DFT results

[r²SCAN+U] MgMo₂O₇ (magnesium dimolybdate) (P2/c): formation energy = -2.15 eV atom⁻¹
[DFT-HSE06] Mg4TeS3 (Pm-3m): formation energy = -1.31 eV atom⁻¹
[DFT-r2SCAN] LiSn₄Se₅ (I4/m): formation energy = -0.57 eV atom⁻¹
[r²SCAN+U] SrZnV2O7 (P21/c): formation energy = -2.54 eV atom⁻¹
[r²SCAN+rVV10] Ba3Ge2As4 (P21/c): formation energy = -0.96 eV atom⁻¹
[DFT-r2SCAN] BaFeN2 (Cmce): formation energy = -0.58 eV atom⁻¹
[DFT-r2SCAN] Sc8N5 (R-3m): formation energy = -1.65 eV atom⁻¹
[r²SCAN+U] Mg₃FeSi₂O₈ (Pmc2₁): formation energy = -2.92 eV atom⁻¹
[DFT-r2SCAN] V₄AlSn (Cmmm): formation energy = -0.20 eV atom⁻¹
[DFT-HSE06] SbO(PO₄) (C2/c): formation energy = -1.83 eV atom⁻¹
[DFT-r2SCAN] Ca₆Mg₂O (Fm3̄m): formation energy = -0.69 eV atom⁻¹
[DFT-r2SCAN] PtSn₄ (Ccce): formation energy = -0.22 eV atom⁻¹
[DFT-r2SCAN] PtAl₅ (I4/mcm): formation energy = -0.45 eV atom⁻¹
[r²SCAN+U] α-sodium ferrite: formation energy = -1.80 eV atom⁻¹; vs lab value: formation enthalpy -698 kJ/mol (trigonal, 298 K)
[DFT-r2SCAN] Heusler CeCu₂In: formation energy = -0.29 eV atom⁻¹
[r²SCAN+U] V(PO₄)(OH) (P1̄): formation energy = -2.23 eV atom⁻¹